Ag5Cu3 (space group P2/m, #10) | r2SCAN meta-GGA | θD from elastic constants: 240.6 K
Zr2HgAl (space group I4/mmm) | PET-OMat-S (machine-learned potential) | θD from elastic constants: 241.5 K
In3AlP2As2 (space group P3m1, #156) | DFT (PBEsol) | θD from elastic constants: 287.4 K
Ca3STe2 (space group P-3m1, #164) | DFT (PBEsol) | θD from elastic constants: 293.1 K
TaZnAl2 (space group P4/mmm) | SevenNet-l3i5 (machine-learned potential) | θD from elastic constants: 292.8 K
LaSH (space group P-6m2) | DFT-LDA | θD from elastic constants: 410.5 K
Ru4Co2NiAl7 (space group C2/m, #12) | DFT (PBEsol) | θD from elastic constants: 579.7 K
WAs (space group Pnma, #62) | DFT (PBEsol) | θD from elastic constants: 340.3 K